{"formula": "the gas-phase reaction MoH2Cp2 + Si(OCH3)(OSiH3)3 → MoH(CH3O)Cp2 + SiH(OSiH3)3", "case": "second reactant: a molecular model of a methoxy group; surface modeled: silica", "xc": "PBE0-D3(BJ)//ωB97X-D3(BJ)", "remark": "not checked against measurements", "enthalpy change of the reaction at 298 K [kJ/mol]": 138.4}
{"formula": "LaCl3(10-10)", "case": "reaction La(N2H4)2* + 3 Cl* → La vacancy + LaCl3(N2H4)2(g) at a top La atom (originally bonded to 8 Cl), 1.96 nm² surface cell", "xc": "ωB97M-V//r²SCAN+rVV10", "remark": "not checked against measurements; a state may be metastable", "desorption energy (E_des) of the etch product [eV]": 4.87}
{"formula": "the aqueous cleavage of the Si-N bond of Si(NH2)3-NH2 (a cluster model of silicon nitride) by F⁻", "case": "1 further explicit water, etchant at 1 mol/L, associative path", "xc": "LC-ωPBE-D3(BJ)/SMD//B3LYP-D4", "remark": "this method missed its lab check; with so few waters the barrier may be far off; ωB97M-V's Si-N barriers are far below those from measured etch rates", "effective activation Gibbs energy at 25 °C (maximum rise above the lowest preceding minimum, reactants included) [kJ/mol]": 69.7, "log10 of the reaction rate per bond in 1/s from the Eyring equation at 25 °C with 1 M etchant": 0.6}
{"formula": "amorphous Si2N2O", "case": "reaction Si-N + CH3OH → Si-OCH3 + H-N of one molecule with one Si-N bond, at one 1.69 Å bond picked as typical, with the attacked Si bonded to 1 O and 3 N, and the leaving N to 3 Si at angles of 90° and 156° to the bond, with the molecule beside it, before it reacts", "xc": "r²SCAN+rVV10", "remark": "a learned potential made the glass; other bonds change too", "distance of the departing nitrogen atom from the attacked silicon atom [Å]": 1.71, "Si···O separation of the attacked centre and the guest molecule's O [Å]": 3.08, "internuclear distance r from the transferred H to the O of the attacking molecule [Å]": 1.00, "distance between the leaving-group nitrogen and the transferring hydrogen [Å]": 2.30}
{"formula": "fluorinated anatase TiO2(101) at 10.3 F/nm²", "case": "reaction Ti(HCOO)2* + F* + HCOOH(g) → Ti(HCOO)3* + HF(g) at a top Ti atom (originally bonded to 4 O and 2 F), 1.16 nm² surface cell", "xc": "RPBE//r²SCAN+rVV10", "remark": "not checked against measurements", "reaction energy of the ligand's uptake [eV]": 0.78}
{"formula": "a-WO3", "case": "reaction W-O + NH3 → W-NH2 + H-O of one molecule with one W-O bond, for one 1.83 Å W–O bond selected for low product energy, attacked W coordinated by 6 O, leaving O by 2 W, W–O–W angle 112°", "xc": "PBE0-D3(BJ) on r²SCAN+rVV10 geometries", "remark": "not checked against measurements; a learned potential made the glass; other bonds change too; its cells are open ones, with large voids; the search is unsure in glasses with a metal", "insertion energy of the intact molecule from the gas phase to a site beside the bond in the empty glass [eV]": -1.02}
{"formula": "clean (10-10) surface of β-Si3N4", "case": "reacted ZrCl4 (split into Cl2Zr (on N and Si) and 2 × Cl (on Si)), adsorbed at a surface density of 0.76 × 10¹⁴ per cm²", "xc": "r²SCAN on r²SCAN+rVV10 geometries", "remark": "other products may be lower", "vacuum level (VL) shift due to the adsorbate, referenced to the adsorbate-free surface [eV]": -0.17}
{"formula": "amorphous phase of In-Ga-Zn-O with 1:3:6 cation stoichiometry", "case": "O atom (bonded to 2 Ga and 1 Zn; 3.25 Å from the defect) at an O vacancy (charge 0; the missing O was bonded to 1 Ga and 3 Zn; nearest metals Zn at 1.5 Å, Ga at 2.2 Å, Zn at 2.4 Å, Zn at 2.6 Å and Ga at 3.1 Å)", "xc": "HSE06 on r²SCAN geometries", "remark": "such values missed their lab check; a learned potential made the glass; it may ionize in a larger cell", "¹⁷O quadrupole coupling C_Q (eQV_zz/h) [MHz]": 6.33}
{"formula": "polar orthorhombic (Pca21) Hf0.5Zr0.5O2 with Ce on 12.5% of the cation sites", "case": "(111) film at 0% biaxial strain, one quasi-random Hf14Zr14Ce4O64 cell, uniform polarization reversal through the tetragonal structure", "xc": "DFT (LDA)", "remark": "not checked against measurements", "ΔE_sw (switching barrier) [meV per formula unit]": 32.8, "energy difference between the reversed and initial states at fixed dopant positions [meV per formula unit]": 3.7, "c-axis spontaneous polarization, half the polarization change on switching [μC/cm²]": 50.0}
{"formula": "Ru(10-10) with 6.5 Cl per nm² on its terrace", "case": "etch step *RuO2Cl + *Cl → RuO2Cl2(g) (the Ru is an adatom, and takes Cl from the terrace), 0.92 nm² cell", "xc": "RPBE//r²SCAN+rVV10", "remark": "not checked against measurements; a higher saddle may lie on the way; its electronic state is in doubt; r2SCAN+rVV10's magnetism here may be an artefact; the product is barely a minimum; the saddle may be that of another motion", "reverse activation barrier relative to the adsorbed products [eV]": -0.04}
{"formula": "Al", "sg": "Fm-3m, No. 225", "case": "vacancy-mediated migration of Cd, on the Al sublattice, in a pair with one Al vacancy", "xc": "optB86b-vdW on r²SCAN geometries", "remark": "not checked against measurements", "barrier to long-range 3D migration [eV]": 0.57, "peak energy of the highest impurity–vacancy exchange step, measured from the most strongly bound impurity–vacancy pair [eV]": 0.28, "solute–vacancy binding energy (positive = attractive) [eV]": 0.10}
{"formula": "the aqueous cleavage of the Ga-O bond of Ga(OH)2(H2O)-OGa(OH)2(H2O) (a cluster model of Ga2O3) by NH2OH (by its O)", "case": "3 further explicit waters, etchant at 1 mol/L, a path on which the metal first binds the new group", "xc": "ωB97M-V/SMD//B3LYP-D4", "remark": "this method missed its lab check; the metal has fewer neighbors than in many solids, so may react far more easily than its film; the metal may hold too few waters; ωB97M-V's barriers on metals are below measured ones; forms with a further bridge, which can be much lower, were left out", "gas-phase electronic component of the free-energy barrier at 25 °C [kJ/mol]": 30.8, "implicit-solvent correction to the activation free energy at 25 °C [kJ/mol]": 0.7, "zero-point energy contribution to the Gibbs free energy of activation at 25 °C [kJ/mol]": -3.3, "thermal enthalpy correction to ΔG‡ (excluding ZPE) at 25 °C [kJ/mol]": -2.0, "entropy correction (-TΔS) to the Gibbs activation energy at 25 °C [kJ/mol]": 3.7}
{"formula": "amorphous phase of In-Ga-Zn-O with 1:2:1 cation stoichiometry", "case": "Zn atom (bonded to 5 O; 3.26 Å from the defect) at an O vacancy (charge +2; the missing O was bonded to 1 In, 1 Ga and 1 Zn; nearest metals Zn at 2.5 Å, In at 2.8 Å, Ga at 2.9 Å, Ga at 3.2 Å and Zn at 3.3 Å)", "xc": "DFT (r2SCAN)", "remark": "such values missed their lab check; a learned potential made the glass", "⁶⁷Zn NMR quadrupolar coupling parameter C_Q [MHz]": 21.7, "η_Q": 0.48}
{"formula": "amorphous phase of In-Ga-Zn-O with 10:1:1 cation stoichiometry", "case": "O atom (neighbours In at 2.06 Å (which has 5 O), In at 2.09 Å (6 O), In at 2.09 Å (6 O); 2.95 Å from the defect) at an O vacancy (charge 0; the missing O was bonded to 4 In; nearest metals In at 1.7 Å, In at 2.0 Å, In at 2.5 Å, In at 2.9 Å and Zn at 3.7 Å)", "xc": "r²SCAN ΔSCF", "remark": "not checked against measurements; a learned potential made the glass", "oxygen 1s core-level binding energy minus its mean value in the film without defects [eV]": 0.01}
{"formula": "Mo(110) surface with a 1/2 ML (2×1) oxygen overlayer in threefold sites", "case": "C atom (bonded to 3 H and C; one of 3 alike) of intact adsorbed tBuCOOH, adsorbed at a surface density of 0.89 × 10¹⁴ per cm²", "xc": "r²SCAN ΔSCF on r²SCAN+rVV10 geometries", "remark": "not checked against measurements; the hole is probably overscreened in this small cell; a charge-transfer final state, so the main line may lie higher", "core-level C 1s binding-energy shift (relative to C bonded to 3 H and C in gaseous tBuCOOH, a mean over 3 such atoms, after adding the adsorbate-free surface's work function) [eV]": 0.11, "final-state (screening) part of the C 1s shift (relative to C bonded to 3 H and C in gaseous tBuCOOH, a mean over 3 such atoms, after adding the adsorbate-free surface's work function) [eV]": -0.88}
{"formula": "a-Ru30W45N25", "case": "quenched from the melt", "xc": "DFT-PBEsol", "remark": "a learned potential made the glass", "shortest N–N nearest-neighbor distance [Å]": 2.44, "shortest N–Ru distance [Å]": 1.89, "shortest N–W distance [Å]": 1.88, "shortest Ru–Ru nearest-neighbor distance [Å]": 2.46, "shortest Ru–W distance [Å]": 2.42, "shortest W–W nearest-neighbor distance [Å]": 2.53}
{"formula": "bare (001) surface of monoclinic HfO2", "case": "surface Hf atom (bonded to 4 O, and to 2 Cl of the adsorbate; 0.8 Å below the adsorbate-free surface's top heavy atom) beside intact adsorbed ZrCl4, adsorbed at a surface density of 0.95 × 10¹⁴ per cm²", "xc": "HSE06 ΔSCF on r²SCAN+rVV10 geometries", "remark": "its lab check passed, but had no case like this; the surface is metastable, as it has a lower form; partly dissociated, with a bond stretched by over 18%; its calibration, in a metal, may not carry over; a bond of the surface opens; less sure for a transition metal in a compound", "Hf 4f7/2 core ionization energy (relative to the vacuum level of the surface with no adsorbate, calibrated using one experimental peak) [eV]": 22.41}
{"formula": "Ta", "sg": "Im-3m, No. 229", "case": "randomly placed Ru atoms on Ta sites, concentration of 3.0 per 100 host sites", "xc": "r²SCAN on PBEsol geometries", "N(E_F) [states/(eV atom)]": 1.1}
{"formula": "reaction Rh(EtCp)(cod)* → Rh(cyclo[CCH2CH2CHCHCH2CH2CH])(EtCp)* + H* on Rh(211) precovered with 11.2 H per nm²", "case": "1.78 nm² cell, cod: 1,5-cyclooctadiene", "xc": "harmonic transition-state theory on r²SCAN+rVV10//rev-vdW-DF2", "remark": "the same calculation in rev-vdW-DF2 missed its lab check on clean surfaces' barriers; the barrier may be too high, as the path starts above the reactants' lowest state; the slab's lower magnetic state isn't used; may be too fast, as any rise to the separated fragments isn't counted", "log10(reaction probability per collision from the gas) at 300 °C, site blocking by the layer ignored": 0.0}
{"formula": "4H-SiC", "case": "pair made of a P dopant on a Si site and a vanadium dopant on a Si site, 4H polytype, charge +1, spin 1/2, on the quasi-cubic site of Si and the quasi-cubic site of Si, about C1 symmetry, nucleus: Si with 4 C at 1.88 to 1.90 Å, 3.13 Å from the atom with the most spin, mean of 2 alike", "xc": "hybrid DFT (HSE06)", "remark": "the isotropic part lacks core polarization", "isotropic hyperfine constant a(²⁹Si) [MHz]": -18.9, "anisotropic HF interaction constant b for ²⁹Si (defined by A∥ = a + 2b) [MHz]": -1.12}
{"formula": "reaction Zr(CH3)(Cp)* → Zr(Cp)* + CH3* on Al-terminated D023-ZrAl3(110)", "xc": "rev-vdW-DF2", "remark": "this method missed its lab check", "activation energy from the adsorbed reactant [eV]": 0.49}
{"formula": "bromine transfer from SiBr3Cl* to the Sc/Si-terminated ScSi(010) surface (c < a < b axis convention) to give SiBr2Cl* and Br*", "xc": "rev-vdW-DF2", "remark": "not checked against measurements", "ΔE_r (each adsorbed species calculated separately) [eV]": -1.34}
{"formula": "amorphous SiO2 surface bearing 4.1 OH per square nanometer", "case": "etch step (*O)Si(OH)3 + H2O(g) + H2O(g) → *OH + H2O(g) + Si(OH)4(g) (H2O breaking the last Si-O back bond, with a second H2O as the proton's relay; once the site has reacted with 2 H2O), four-coordinate Si site, Si-O = 1.62/1.63/1.63/1.63 Å in the initial state, 1.63 Å bond dissociates, 1.45 nm² periodic cell", "xc": "r²SCAN+rVV10", "remark": "one patch of a glass that a learned potential made; one site of one small amorphous model; the saddle may be that of another motion; the surface is metastable, as it has a lower form", "out-of-plane dipole change per cell at the transition state (relative to the surface before reaction, positive outwards) [e Å]": -0.13}
{"formula": "amorphous In-Zn oxide (In:Zn = 1:3)", "case": "Zn atom (bonded to 4 O; 2.51 Å from the defect) at an O vacancy holding one H (charge +1; as H on metal; the missing O was bonded to 1 In and 3 Zn; nearest metals Zn at 1.8 Å, In at 2.1 Å, Zn at 2.5 Å, Zn at 2.6 Å and Zn at 2.9 Å)", "xc": "DFT (r2SCAN)", "remark": "not checked against measurements; a learned potential made the glass; without the cell's charged background, about 0.2 eV higher per unit of positive charge; with the core hole its sign may differ", "initial-state contribution to the Zn 1s binding energy shift from the average over Zn atoms in the defect-free film [eV]": 0.10, "change in the atom's initial-state Zn 1s binding energy on introducing the defect [eV]": 0.30}
{"formula": "Ni2Si", "sg": "Pnma, No. 62", "case": "P trapped at a vacancy of Si, P uptake from PH3 with H2 evolution, at a site bordered by 9 Ni, counting the cost of creating the vacancy by moving one Si to its elemental phase", "xc": "r²SCAN+rVV10 on rescaled r²SCAN geometries", "remark": "not checked against measurements", "dissolution energy neglecting zero-point vibrations [eV]": 0.24, "solution energy with zero-point vibrational energy (ZPVE) evaluated at the r2SCAN level [eV]": 0.05}
{"formula": "cubic Y2O3", "case": "Hf(Y)-H(i) pair, charge -1, C1 symmetry, local vibrational mode: the 2nd highest of 3", "xc": "DFT (r2SCAN)", "mode frequency (harmonic) [1/cm]": 1111, "harmonic frequency with the defect's H replaced by D [1/cm]": 799}
{"formula": "Si40O40N18C10H14 model of amorphous SiOCN with 11 at.% hydrogen", "case": "reaction Si-O + HCl → Si-Cl + H-O of one molecule with one Si-O bond, representative scissile bond of 1.6 Å, attacked Si center 4-fold coordinated by O, departing O 2-fold by Si with a bond angle of 142°", "xc": "PBE0-D3(BJ) on r²SCAN+rVV10 geometries", "remark": "the glass is a bond-switching model; the attacked bond doesn't fully break", "theoretical gamma-point energy gap of the simulation cell at the TS geometry [eV]": 6.57, "theoretical E_g(Γ) of the product cell [eV]": 6.59}
{"formula": "regular Si-O bond near the a-Al2O3/a-SiO2 interface", "case": "0.4 Å into the amorphous Al2O3 from interface 1, total charge 0, reaction: Si-O + HF → Si-F + H-O", "xc": "RPBE", "remark": "one path at one site in one model; an end point may not be fully relaxed; not checked against measurements", "ΔE‡ (forward) [eV]": 1.76, "E_a,rev [eV]": 0.65, "energy of the final state relative to the initial state [eV]": 1.11}
{"formula": "silicon vacancy near the interface of HfO2/SiO2 on the (110) surface of Si", "case": "4.4 Å into the silicon beneath its SiO2-covered top (110) surface (interface 1), position bonded to 4 Si", "xc": "hybrid DFT (HSE06)", "remark": "one site in one model", "net magnetic moment (spin only) in charge state +1 [μ_B]": 1, "minimum Si–Si distance across the vacancy (q = +1) [Å]": 2.78, "Hirshfeld spin population of the most spin-polarized atom, Si, charge state +1 [μ_B]": 0.48}
{"formula": "gaseous W(CH3C(CH2)(CH3)N)((CH3)3CN)(N(CH3)2)2", "xc": "ωB97M-V//ωB97X-D3(BJ)", "GS spin multiplicity": 2}
{"formula": "amorphous phase of In-Ga-Zn-O with 2:3:1 cation stoichiometry", "case": "O atom (bonded to 2 In and 1 Ga; 3.22 Å from the defect) at an O vacancy (charge 0; the missing O was bonded to 1 In and 2 Ga; nearest metals Ga at 1.5 Å, In at 1.9 Å, Ga at 2.4 Å, Ga at 3.3 Å and Ga at 3.7 Å)", "xc": "LAK on r²SCAN geometries", "remark": "such values missed their lab check; a learned potential made the glass", "¹⁷O quadrupole coupling C_Q (eQV_zz/h) [MHz]": 4.57}
{"formula": "Si(100)-(2×1), with one H on each dimer atom", "case": "one impact of a neutral 50 eV Ar atom, incident along the normal, on a line that passes 0.35 Å from H 1.4 Å above the top and 0.28 Å from Si at the top, slab at 0 K", "xc": "r²SCAN+rVV10 on r²SCAN geometries", "remark": "not checked against measurements; not converged with the k-mesh; one trajectory, not a mean", "ΔE from the pre-impact slab and free projectile to the relaxed slab and everything that left it, at rest [eV]": 9.45}